Computed values

Q: What does PBEsol on HSE06 geometries give for a defect pair of Au on a lattice site and Ga on a lattice site (AuSi–GaSi) in diamond cubic Si (charge -1, spin 1/2, about Cs symmetry, nucleus: Si with 4 Si at 2.35 to 2.37 Å, 2.36 Å from the atom with the most spin, mean of 2 alike) (remark: the isotropic part lacks core polarization)?
A: The isotropic hyperfine constant a(²⁹Si) is -13.8 MHz and the ²⁹Si anisotropic HFCC A_aniso (A∥ = A_iso + 2A_aniso) is -3.29 MHz.

Q: What does r²SCAN on HSE06 geometries give for Cd on Si's site in 4H-SiC in P63mc (4H polytype, charge 0, spin 1, on the hexagonal site of Si, about Cs symmetry, nucleus: Si with 4 C at 1.83 to 1.90 Å, 1.83 Å from the atom with the most spin, mean of 2 alike) (remark: the isotropic part lacks core polarization)?
A: The isotropic hyperfine constant a(²⁹Si) is 10.8 MHz and the ²⁹Si anisotropic HFCC A_aniso (A∥ = A_iso + 2A_aniso) is 0.20 MHz.